{"compound": "In dangling bond (backed by two As and two O) with added F near the interface of Al2O3 on In-terminated InAs(001)", "system": "1.0 Å into the InAs from interface 1, the upper cation-terminated (001) face of InAs against Al2O3", "method": "r2SCAN", "remark": "one site in one model; shallow levels aren't counted; a lower structure may be missing; the passivant also bonds to other atoms", "charge state stable throughout the band gap of InAs [e]": 0.00}